* interstitial Co atom in amorphous hydrogenated silicon carbonitride, a-SiCN:H, containing 21 at.% H, charge -1, Fermi level at mid-gap, mean over cells' lowest sites: PBEsol on r2SCAN geometries (remark: not checked against measurements; the glass is a bond-switching model; the guest binds to a flaw of the glass in some cells; the glass settled further in some cells; this method may prefer other sites) solution energy referenced to bulk Co 1.21 eV, incorporation energy relative to an isolated Co atom -4.61 eV
* Al2O3/In0.5Ga0.5As(001) stack (cation-terminated substrate), Ga dangling bond (backed by two As and one O) with added F (charge 0; at the interface; nearest its centre are F at 0.9 Å, Ga at 0.9 Å and O at 2.4 Å) in a stack: PBEsol on HSE06 geometries (remark: atoms' shifts narrowly missed their lab check; one small model of the interface; the alloy is an ordered stand-in) defect-induced initial-state In 3d core-level shift for one atom 4.1 Å from the defect center -0.02 eV, defect-induced initial-state O 1s core-level shift for one atom 4.1 Å from the defect center -0.07 eV, defect-induced initial-state O 1s core-level shift for one atom 4.5 Å from the defect center -0.06 eV, defect-induced initial-state In 3d core-level shift for one atom 4.6 Å from the defect center 0.04 eV, defect-induced initial-state Al 2p core-level shift for one atom 4.6 Å from the defect center -0.21 eV, defect-induced initial-state Ga 2p core-level shift for one atom 4.7 Å from the defect center 0.09 eV
* near-interface Si dangling bond backed by three C, SiO2 on 4H-SiC(1-100), 0.2 Å into the 4H-SiC from interface 1, total charge 0, reaction: Si• + HF → Si-F + H: RPBE (remark: one path at one site in one model; the released atom ends up bonded, not free; a higher saddle may be missing; not checked against measurements) ΔETS vs. DB⁰ + HF(g) 0.80 eV
* B interstitial at the coincidence-lattice interface between Si-terminated CoSi2(111) and Ru(0001), one solute atom per 0.86 nm², matched at 7:13 surface cells, rotated by 5.2°, Ru strained by 2% and 2%: r²SCAN (remark: not checked against measurements; an idealized interface, with no sites tried inside the Ru; it's nearly two separate defects in one place; on the faces it's nearly two separate defects; the conductor would break within itself first) free-surface segregation energy from its most stable form, which pushes one Co off its site into an interstice, in bulk CoSi2 (negative if bound) (solute on the CoSi2 fracture surface) -0.72 eV
* bare zinc-blende ZnS(110), etch step *SH + *SH → *S + H2S(g) (H2S forming from SH and a neighbouring SH; once the site has reacted with 2 HF), 1.22 nm² cell: r2SCAN+rVV10 (remark: the saddle covers only a later part of the step; the saddle may be that of another motion) interatomic S-H distance in the activated complex (bond made by the reaction) 1.40 Å, sulfur-hydrogen distance in the transition-state geometry, for the bond that breaks 2.16 Å, length of the shortest of 3 scissile S-Zn bonds in the transition-state geometry 2.45 Å, S–Zn separation at the saddle point (longest of 3 bonds broken in the reaction) 3.62 Å, lower limit of the imaginary vibrational frequency at the transition state 45 1/cm
* amorphous In-Ga-O with In:Ga = 1:2, O atom (bonded to 2 In and 1 Ga; 3.53 Å from the defect) at interstitial H (charge -1; as H on metal; nearest metals Ga at 1.6 Å, Ga at 1.8 Å, Ga at 2.9 Å, Ga at 3.1 Å and In at 3.2 Å): HSE06 on r2SCAN geometries (remark: such values missed their lab check; a learned potential made the glass; usually not the lowest form at this charge; includes a lasting rearrangement of the glass) C_Q (e²qQ/h) of ¹⁷O 5.01 MHz
* InGaZnO4 quenched into the amorphous state at 3 K ps⁻¹, O atom (bonded to 1 In and 2 Ga; 2.94 Å from the defect) at an O vacancy (charge +2; the missing O was bonded to 1 In, 1 Ga and 1 Zn; nearest metals In at 2.1 Å, Ga at 2.4 Å, Zn at 2.7 Å, Ga at 3.6 Å and Ga at 3.7 Å): r²SCAN (remark: such values missed their lab check; a learned potential made the glass; includes a lasting rearrangement of the glass) C_Q (e²qQ/h) of ¹⁷O 5.57 MHz, quadrupolar asymmetry parameter ηQ 0.83
* N/Mo(111) penetration TS, the most weakly bound atom of an adsorbed layer of 9.7 N atoms/nm² (5 per cell), with the others left on the surface, between its most stable site on the surface and that up to 2.15 Å deep: rev-vdW-DF2 (remark: the layer reconstructs the surface, and other reconstructions may be lower; a whole plane shifted sideways, so it may depend on the slab's size; rough, as the saddle is mainly a motion of other atoms; the saddle leads to a state with another adatom moved) lower frequency of the two N modes orthogonal to the reaction coordinate in a rigid host 456 1/cm, higher of the two N vibrational frequencies perpendicular to the path (host atoms fixed) 585 1/cm
* (0001) surface of β-Si3N4 with NH2 and NH coverages of 6.0 and 6.0 nm⁻², Cl atom (in Cl3H3N2W; bonded to W; one of 3 alike) of the adsorbed product of the step N-WCl4* + N2H4 → N-WCl3(NHNH2)* + HCl (earlier: WCl5 binds at N-H and loses Cl as HCl), coverage 0.67 per nm²: HSE06 ΔSCF on r2SCAN+rVV10 geometries (remark: not checked against measurements; the product may have lower forms) Cl 2p3/2 XPS chemical shift referenced to the Cl atom bonded to H in the free HCl molecule -5.25 eV
* amorphous multicomponent oxide with In, Ga and Zn cations in a mole ratio of 2:1:1, Ga atom (bonded to 5 O; 2.70 Å from the defect) at interstitial H (charge -1; as H on metal; nearest metals In at 1.8 Å, Ga at 1.9 Å, Ga at 2.7 Å, Ga at 3.2 Å and In at 3.2 Å): HSE06 on r2SCAN geometries (remark: such values missed their lab check; a learned potential made the glass; the structure isn't a minimum in HSE06; usually not the lowest form at this charge; includes a lasting rearrangement of the glass) nuclear quadrupole coupling constant C_Q of ⁷¹Ga 21.3 MHz
* alpha-Al2O3 in R-3c, Ge on Al's site next to Mg on Al's site, charge -1, spin 1/2, about C3 symmetry, nucleus: Al with 6 O at 1.83 to 1.99 Å, 2.83 Å from the atom with the most spin, mean of 3 alike: PBEsol on HSE06 geometries (remark: this charge is never the stable one; the isotropic part lacks core polarization) ²⁷Al isotropic hyperfine coupling constant -3.43 MHz, ²⁷Al dipolar hyperfine coupling b (A∥ = a_iso + 2b) 0.45 MHz
* ZnO, Fe(i) diffusion, path: the lowest for long-range travel within one plane, charge +2: HSE (remark: a rival form or path lies close; the supercell may bias an open shell's anisotropy; not checked against measurements) strain derivative of the migration barrier for biaxial strain in the (001) plane (tensile positive) -30 meV/%, lower limit over orientations of the slope of hopping barrier versus tensile strain, uniaxial loading along [100] -34 meV/%, largest (most positive) strain coefficient of the migration energy among orientations, under uniaxial tension along [100] 18 meV/%